Computed values

Experimentally, Bi2Te2Se (R-3m) has a density of 8.08 g/cm³ (kawazulite, calculated from X-ray cell). We ran r²SCAN+D4 on tetradymite-type Bi2Te2Se and found that its density is 7.48 g/cm³ and its energy above competing phases is -12 meV/atom. When AlZnSbTe [Pmm2] is calculated with r²SCAN+rVV10, the density is 4.94 g/cm³, the energy above competing phases is 45 meV/atom and the cohesive energy is 3.02 eV/atom. When Al2TeS2 [I4_1md] is calculated with r²SCAN+rVV10, the density is 3.24 g/cm³, the energy above competing phases is -8 meV/atom and the cohesive energy is 4.25 eV/atom. When Sr3Hf2O7 (strontium hafnium oxide) [Ccce] is calculated with r2SCAN, the density is 6.96 g/cm³, the energy above competing phases is 11 meV/atom and the cohesive energy is 6.71 eV/atom. We ran r²SCAN+U on AgUF6 (silver uranium fluoride) [P4_2/m] and found that its density is 6.56 g/cm³ and its energy above competing phases is -54 meV/atom. We ran r²SCAN+rVV10 on CaCuN (calcium copper nitride) [P4_2/mmc] and found that its density is 4.34 g/cm³, its energy above competing phases is -56 meV/atom and its cohesive energy is 4.40 eV/atom. We ran r2SCAN on intermetallic WRh6Sn [P4/mmm] and found that its density is 13.09 g/cm³, its energy above competing phases is -39 meV/atom, its cohesive energy is 5.81 eV/atom and its states at Fermi level is 0.56 per eV per atom. When PdSn [Pnma] is calculated with r2SCAN, the density is 9.60 g/cm³, the energy above competing phases is -45 meV/atom, the cohesive energy is 4.19 eV/atom and the states at Fermi level is 0.25 per eV per atom.